Calculated properties

| Formula | Symmetry | Functional | Shear modulus G [GPa] | Elastic modulus [GPa] |
|---|---|---|---|---|
| tetragonal NaMgAs | No. 129 | r²SCAN+rVV10 | 23 | 58 |